Computed values

Calculations on Si2GeO6 in C2 (-1% biaxial strain in the (001) plane) with vdW-DF2 yield an electron band mass of 0.57 mₑ. With DFT-PBE, we obtain for GeSiN2O in P21 an electron band mass of 0.42 mₑ. With DFT (r2SCAN), we obtain for scandium orthoaluminate in R3c, #161 (remark: doubtful) an electron band mass of 2.77 mₑ. With DFT (LDA), we obtain for Ge4SSeTe2 in Pm, #6 (sheared by +2.25% between the [100] and [010] axes) (remark: doubtful: the gap is so narrow that the bands may be inverted) an electron band mass of 0.31 mₑ. Calculations on Sn3Ge3N8 in Pm (-0.75% biaxial strain in the (001) plane) with DFT-PBEsol yield an electron band mass of 0.17 mₑ. Calculations on FeAsS in P21/c with DFT-PBEsol yield an electron band mass of 2.81 mₑ. With DFT (LDA), we obtain for Ge2N2O in Cmc21 (+1% biaxial strain in the (001) plane) an electron band mass of 0.32 mₑ. Calculations on LiCO2 in P21/c with DFT (LDA) yield an electron band mass of 2.18 mₑ. Calculations on SnGe3SSe3 in Pm, #6 with DFT-PBEsol yield an electron band mass of 0.31 mₑ. With GFN1-xTB (tight binding), we obtain for B6N5As in R32, #155 an electron band mass of 1.01 mₑ. Calculations on K2PtC2 in P-3m1, #164 (+1% uniaxial strain parallel to [11-20]) with DFT-PBE (remark: doubtful) yield an electron band mass of 0.26 mₑ. With GFN1-xTB (tight binding), we obtain for a two-dimensional (2D) nanosheet of platinum(IV) selenide (uniaxially strained in-plane by +1.2%, normal to a shortest lattice vector) (remark: doubtful) an electron band mass of 0.46 mₑ. With DFT-PBE, we obtain for SrCaTi2O6 in Cmcm (remark: doubtful) an electron band mass of 0.69 mₑ. Calculations on CuTaS3 in Pnma, #62 (-0.75% uniaxial strain parallel to [001]) with optB88-vdW yield an electron band mass of 0.83 mₑ. In the lab, Ga2O3 (β, C2/m) shows an electron mass of 0.28 m_e. With DFT (r2SCAN), we obtain for orthorhombic ε-gallium sesquioxide an electron band mass of 0.26 mₑ. In experiments on unstrained In2O3 (cubic, Ia-3), the electron mass is 0.3 m_e. With r²SCAN+D4, we obtain for diindium trioxide in C2/m, #12 (ε_biax = +2% in the (100) plane) an electron band mass of 0.18 mₑ.